Calculated properties

Task: estimate the HSE06 result for the Cu interstitial in rhombohedral LaAlO3 (R-3c, No. 167).
Answer: distance from the Cu atom to its nearest neighbour, O (charge +3) 1.79 Å, distance from the Cu atom to its nearest neighbour, O (charge +2) 1.88 Å, distance from the Cu atom to its nearest neighbour, O (charge +1) 1.92 Å and distance from the Cu atom to its nearest neighbour, O (charge 0) 2.00 Å

Q: What does r²SCAN give for a Cu-for-Zr substitution in zircon (ZrSiO4) (remark: this charge state isn't settled)?
A: The distance from the Cu atom to its nearest neighbour, O (charge 0) is 2.02 Å and the displacement of the Cu atom from the lattice site (charge 0) is 0.39 Å.